Calculated properties

* Y3ZnAl2 (P4/mmm), (001) surface, ending in Y over Al, Y and Al: DFT (r2SCAN) work function 3.48 eV
* (001)-oriented tetragonal Pt3AgZn2 surface (P4/mmm, tetragonal), Ag termination above Pt: DFT (r2SCAN) work function 4.39 eV
* CoPdSb2 (P-3m1), (0001) surface, ending in Pd over Sb: DFT (r2SCAN) work function 4.04 eV
* Pd3B (P6322), (10-10) surface, ending in Pd2B over Pd2B: DFT (r2SCAN) work function 4.81 eV
* (120)-oriented orthorhombic Ca2PdO4 surface (Pbam, orthorhombic), half a layer of Pd termination above O: DFT (r2SCAN) work function 4.97 eV
* BaSr15 (P4/mmm), (001) surface, ending in 2 Sr over 2 Sr, 2 Sr, 2 Sr, 2 Sr, 2 Sr and BaSr: DFT (r2SCAN) work function 2.56 eV
* (101)-oriented tetragonal YRh2Si2 surface (I4/mmm, tetragonal), Rh termination above Si: DFT (r2SCAN) work function 4.81 eV
* (0001)-oriented hexagonal SrYPd4In2 surface (P-6m2, hexagonal), Pd termination above In: DFT (r2SCAN) work function 4.25 eV
* (021)-oriented monoclinic Cu2SiTe3 surface (Cc, monoclinic), half a layer of Te termination above Cu, Te and Cu: r2SCAN+rVV10 work function 4.84 eV
* (10-11)-oriented ε-Mg23Al30 surface, Al termination above Mg: DFT (r2SCAN) work function 3.79 eV
* (10-11)-oriented rhombohedral V3Cr3Ga2 surface (R32, rhombohedral), V termination above VCrGa: DFT (r2SCAN) work function 3.55 eV
* (10-11)-oriented hexagonal Nb5Si3 surface (P6_3/mcm, hexagonal), 2 Nb termination above Si: DFT (r2SCAN) work function 3.80 eV
* (0001)-oriented rhombohedral HgGa4Sb4Te surface (R3m, rhombohedral), half a layer of Hg termination above Sb: r2SCAN+rVV10 work function 4.58 eV
* (101)-oriented tetragonal BaNiSn2Ge surface (I4mm, tetragonal), Ba termination above Sn and Ni: DFT (r2SCAN) work function 1.79 eV
* (001)-oriented orthorhombic Sc3P2 surface (Pnma, orthorhombic), P termination above Sc: DFT (r2SCAN) work function 3.18 eV
* (10-11)-oriented rhombohedral Y4RhZn2Al surface (R-3m, rhombohedral), half a layer of Al termination above Y: DFT (r2SCAN) work function 3.39 eV